crystal, space group, method, electron effective mass [m_e]
cubic Sr₂Si, -, r²SCAN, 0.68
monoclinic Na₃RhF₆, "P2₁/c, No. 14", r²SCAN, 12.00
K3NaMo2O8, C2/c, r²SCAN, 5.30
Tl2SrMgCl6, R-3, r2SCAN+rVV10, 0.82
C12H28N4O2P2, P-1, r2SCAN+rVV10, 13.00
monoclinic Tl₃Tb₂ErSe₆, "C2/m, No. 12", r2SCAN+rVV10, 0.73
triclinic C₁₀H₁₄N₂O₄S, "P1̄, No. 2", r2SCAN+rVV10, 5.20
monoclinic BaCuTaS₄, "P2₁/m, No. 11", r2SCAN+rVV10, 1.00
trigonal RaSr₂MgSi₂O₈, "P3̄m1, No. 164", r²SCAN, 0.39
monoclinic C₁₀H₆N₈, "P2₁/c, No. 14", r2SCAN+rVV10, 3.20
monoclinic Gd₂Zr₂O₇, "C2/m, No. 12", r²SCAN, 0.60
rhombohedral Na₃Cd₃ReO₈, "R3̄m, No. 166", r²SCAN, 1.80